[RPBE] Si diffusion in bulk Ir (remark: the same calculation in r2SCAN missed its lab check): E_m of the Si–vacancy complex on Ir sites = 1.57 eV